Computed values

formula & space group & case & method & result \\
\hline
InScS2 & P63/mmc & -4.5% biaxial strain in the (0001) plane & GGA-PBEsol & wavenumber of the lowest-lying optical phonon at the Brillouin zone centre (negative if imaginary) 35.31 cm⁻¹ \\
InCdYO4 & R3m & - & GGA-PBEsol & wavenumber of the lowest-lying optical phonon at the Brillouin zone centre (negative if imaginary) 52.53 cm⁻¹ \\
gamma-H4NBr & - & +0.75% uniaxial strain along [100] & r2SCAN+D3(BJ) & wavenumber of the lowest-lying optical phonon at the Brillouin zone centre (negative if imaginary) 72.93 cm⁻¹ \\
AuAgSr2O4 & C2/m & +1% biaxial strain in the (100) plane & PET-OMat-S (machine-learned potential) & wavenumber of the lowest-lying optical phonon at the Brillouin zone centre (negative if imaginary) 53.92 cm⁻¹ \\
Na2Ga2O2SSe & Pm & - & GGA-PBEsol & wavenumber of the lowest-lying optical phonon at the Brillouin zone centre (negative if imaginary) 71.40 cm⁻¹; mean high-frequency relative permittivity 4.073; orientationally averaged refractive index in the long-wavelength limit 2.018 \\
MoTa3 & Immm & at 8 GPa & GGA-PBEsol & wavenumber of the lowest-lying optical phonon at the Brillouin zone centre (negative if imaginary) 135.6 cm⁻¹ \\
P2SSe2 & C2/m & - & r2SCAN+D3(BJ) & wavenumber of the lowest-lying optical phonon at the Brillouin zone centre (negative if imaginary) -79.88 cm⁻¹ \\
BiAcRb2S4 & P2/m & at 6 GPa & r²SCAN & wavenumber of the lowest-lying optical phonon at the Brillouin zone centre (negative if imaginary) 41.66 cm⁻¹; mean high-frequency relative permittivity 5.471; orientationally averaged refractive index in the long-wavelength limit 2.339 \\
Cu3Au2 & I4/mmm & - & r²SCAN & wavenumber of the lowest-lying optical phonon at the Brillouin zone centre (negative if imaginary) 78.90 cm⁻¹ \\
MgSr2Sb2 & Cmc21 & -0.8% uniaxial strain along [001] & r²SCAN & wavenumber of the lowest-lying optical phonon at the Brillouin zone centre (negative if imaginary) 60.90 cm⁻¹ \\
Au2Ta3 & I4/mmm & - & r²SCAN & wavenumber of the lowest-lying optical phonon at the Brillouin zone centre (negative if imaginary) 92.23 cm⁻¹ \\
thortveitite-type Sc2Ge2O7 & - & - & rigid-ion Morse (force field) & wavenumber of the lowest-lying optical phonon at the Brillouin zone centre (negative if imaginary) 128.6 cm⁻¹ \\
CdPbSrO2Br2 & Cm & - & r²SCAN & wavenumber of the lowest-lying optical phonon at the Brillouin zone centre (negative if imaginary) 59.07 cm⁻¹ \\
SnCd2GeP4 & I-4 & +2.4% biaxial strain in the (100) plane & HSE06 & wavenumber of the lowest-lying optical phonon at the Brillouin zone centre (negative if imaginary) 65.22 cm⁻¹ \\
NaHg2GaTe4 & I-42m & - & MACE-MPA-0 (machine-learned potential) & wavenumber of the lowest-lying optical phonon at the Brillouin zone centre (negative if imaginary) 16.05 cm⁻¹ \\
InGeSb & Cm & - & HSE06 & wavenumber of the lowest-lying optical phonon at the Brillouin zone centre (negative if imaginary) 34.89 cm⁻¹ \\